DFT results

r²SCAN predicts that monoclinic BeZnCd4Te6 (#8) has a harmonic average of the effective mass of holes over crystal directions of 0.284 m_e.
LDA gives orthorhombic P2S3 (diphosphorus trisulfide) (#62) a harmonic average of the effective mass of holes over crystal directions of 0.604 m_e.
r2SCAN+rVV10 gives AlSiTe (R-3m) a harmonic average of the effective mass of holes over crystal directions of 0.348 m_e.
PBEsol predicts that rhombohedral Ba2AuN (#160) (remark: doubtful) has a harmonic average of the effective mass of holes over crystal directions of 0.924 m_e.
TASK predicts that trigonal Mg2Ga2Se5 (#164) has a harmonic average of the effective mass of holes over crystal directions of 0.768 m_e.
PBEsol predicts that rhombohedral NaAg2InCl6 (#146) (remark: doubtful) has a harmonic average of the effective mass of holes over crystal directions of 2.096 m_e.
r²SCAN predicts that orthorhombic Ag2TiS3 (#36) has a harmonic average of the effective mass of holes over crystal directions of 0.711 m_e, a Voigt–Reuss–Hill shear modulus of 10.43 GPa, a Hill Young's modulus EH of 29.03 GPa, a νH of 0.391 and a polycrystalline longitudinal sound velocity of 3.636 km s⁻¹.
rev-vdW-DF2 gives orthorhombic RbTlAu2I4 (#23) a harmonic average of the effective mass of holes over crystal directions of 2.146 m_e, a Voigt–Reuss–Hill shear modulus of 3.24 GPa, a Hill Young's modulus EH of 8.95 GPa, a νH of 0.379, a polycrystalline longitudinal sound velocity of 1.632 km s⁻¹ and an aggregate shear-wave velocity VS of 0.720 km s⁻¹.
optB88-vdW predicts that monoclinic Hf2N2AtBr (#15) has a harmonic average of the effective mass of holes over crystal directions of 0.472 m_e.
MVS gives monoclinic Rb2CN2 (rubidium cyanamide) (#12) (remark: doubtful) a harmonic average of the effective mass of holes over crystal directions of 2.801 m_e.
PBEsol predicts that MgZn5Se2Te4 (P3m1) has a harmonic average of the effective mass of holes over crystal directions of 0.258 m_e, a Voigt–Reuss–Hill shear modulus of 21.59 GPa, a Hill Young's modulus EH of 56.76 GPa, a C11 of 83.14 GPa and a C12 of 38.93 GPa.
r²SCAN gives tetragonal Na2ZnO2 (#139) (remark: doubtful) a harmonic average of the effective mass of holes over crystal directions of 1.977 m_e.